Computed values

amorphous HfO2 bearing 6.7 fluorine atoms per square nanometer, surface Hf atom (bonded to 5 O and F, and to N of the adsorbate; 3.4 Å below the adsorbate-free surface's top heavy atom) beside intact adsorbed SiMe2(NMe2)2, surface coverage 0.84 nm⁻² | r2SCAN+rVV10 (remark: one small patch, and a learned potential made the glass; the surface is metastable, as it has a lower form) | shortest Hf–O bond length: 1.99 angstrom | largest bonded Hf–O distance: 2.47 angstrom | Hf–F bond length: 2.07 angstrom | substrate–adsorbate bond distance d(Hf–N): 2.51 angstrom